Simulation summary

Crystal  Space group  System  Method  Remark  Result
ordered Ti$_2$ZnAl$_{0.5}$Ga$_{2.5}$  Cm  -  r²SCAN  -  V/N 15 Å³ per atom
Sc$_2$PbHfO$_6$  R3  Mg on the Sc site (MgSc) (site 2 of 2), 1/8 substitution  PBEsol  -  substitution energy 3.9 eV
Ta$_2$Fe$_3$Co(10-10) slab  P6$_3$/mmc  4.1 Å slab  HSE03  doubtful: it includes the strain energy of another functional's geometry  surface energy σ 2.5 J/m^2
WPt$_2$(010) slab  Immm  3.9 Å slab  PBEsol  -  D(E) averaged from about 0.2 eV below to about 0.2 eV above E$_F$ 1.217 states/eV per atom
AgCuHgGeS$_4$  I-4  Ni on the Cu site (NiCu), 1/4 substitution  PBEsol  -  substitution energy 0.5 eV
ordered W$_{0.5}$Mo$_{0.5}$STe  P2/m  2D form, 2-layer stack  r²SCAN+D3(BJ)  -  conduction band minimum below the vacuum level 4.9 eV
Pb$_2$CdSeTe$_2$  C2/m  -  HSE06  -  V/N 31 Å³ per atom
Al$_6$PAs$_5$  P-4m2  neutral native Al interstitial ($\mathrm{Al_{i}}$), supercell size: 48 atoms, reference: pure elements  PBEsol+D3  doubtful: it includes the strain energy of another functional's geometry  defect formation enthalpy ΔH$_f$ 3.5 eV
HfNbSn$_2$S$_8$  P3m1  -  optB86b-vdW  -  D(E) averaged from about 0.4 eV below to about 0.4 eV above E$_F$ 0.206 states/eV per atom
SrRu$_2$P$_2$  I4/mmm  Pd on the Ru site (PdRu), 1/10 substitution  HSE06  -  substitution energy 0.5 eV
Ru$_2$Ni$_2$Cu$_3$  R3m  Ag on the Ru site (AgRu) (next to 6 Cu and 6 Ru), doped with 12.5% silver  MS0  -  D(E) averaged from about 0.4 eV below to about 0.4 eV above E$_F$ 0.827 states/eV per atom
ZrHf2SeS5  Cm  -  rev-vdW-DF2  doubtful  electron effective mass m* 0.57 m0
rock-salt ZrN  Fm-3m  O substituting for N, 1 in 27  r²SCAN+D3(BJ)-ATM  -  substitution energy -1.4 eV
Ga3Al2N2P3  Cm  -  PET-OMAD-S (machine-learned potential)  -  θ$_D$ from the mean sound velocity 498.4 K
TaCu$_2$Al  P4/mmm  neutral missing Al atom (VAl), simulation box of 32 atoms  r²SCAN  -  D(E) averaged from about 0.4 eV below to about 0.4 eV above E$_F$ 0.520 states/eV per atom
Y3Zn2Ga4  C2/m  -  HSE06  -  D(E) averaged from about 0.4 eV below to about 0.4 eV above E$_F$ 0.360 states/eV per atom
Sn$_4$AsTe$_7$  P-3m1  -  r²SCAN+rVV10  -  a 4.217 Å; unit-cell parameter c 24.19 Å
ordered In$_{0.2}$Ga$_{0.8}$As$_{0.4}$Sb$_{0.6}$(11-20) slab  R3m  6.4 Å slab  HSE06  -  conduction band minimum below the vacuum level 4.4 eV
FePtCu  Imm2  (110) surface, 8.6 Å film  PBEsol  -  work function 5.2 eV
NbCu$_2$  I4/mmm  -  r²SCAN  -  ΔE$_f$ 0.1 eV atom⁻¹
Hg2ZnS3  Cmc21  (010) surface, 7.0 Å film  HSE06  -  theoretical direct gap E$_g$,dir 2.029 eV
ScZr2Ni2  P4/mbm  (101) surface, 10.4 Å film  HSE06  -  theoretical band gap 0.0 eV
PtNiAl$_3$  P3m1  neutral missing Al atom (VAl) (site 1 of 9), simulation box of 45 atoms  HSE06  -  D(E) averaged from about 0.4 eV below to about 0.4 eV above E$_F$ 0.209 states/eV per atom
La$_2$Pd$_2$Pt$_2$AgGa$_3$  I2$_1$2$_1$2$_1$  -  optB88-vdW  doubtful: it includes the strain energy of another functional's geometry  ΔE$_{mix}$ vs. P-4m2 La$_2$Pd$_4$AgGa$_3$ and P-4m2 La$_2$Pt$_4$AgGa$_3$ -6.844 meV atom⁻¹
MnN(110) slab  I4/m  15.8 Å slab  HSE12  doubtful  conduction band minimum below the vacuum level 5.7 eV
MgZn$_2$Te$_3$(100) slab  I-4m2  6.5 Å slab  MS0  -  conduction band minimum below the vacuum level 3.4 eV
Ti$_3$Sn  Pm-3m  Fe on the Ti site (FeTi), 1/24 substitution  HSEsol  -  D(E) averaged from about 0.4 eV below to about 0.4 eV above E$_F$ 0.550 states/eV per atom; degree of spin polarisation around E$_F$ -0.61 %; net magnetic moment of the simulation cell (spin only) 4.304 Bohr magnetons; maximum spin magnetic moment on a single atom 3.157 Bohr magnetons
V$_8$Pd  I4/mmm  -  WC  -  D(E) averaged from about 0.4 eV below to about 0.4 eV above E$_F$ 1.147 states/eV per atom
Na$_3$B$_{20}$  P2/m  F on the B site (FB) (site 2 of 6), 1/40 substitution  HSE06  -  D(E) averaged from about 0.4 eV below to about 0.4 eV above E$_F$ 0.076 states/eV per atom
ordered Cd$_{0.2}$Hg$_{0.4}$Zn$_{0.4}$Te(100) slab  C2  20.0 Å slab  AM05  -  conduction band minimum below the vacuum level 4.4 eV
Hf3Ta2Ga3  P63/mcm  Ge substituting for Ga, 1 in 12  MS0  doubtful: it includes the strain energy of another functional's geometry  substitution energy -0.7 eV
Nb$_2$CSTe  P3m1  2D form, 1 monolayer  rVV10  -  cleavage energy 0.6 J/m^2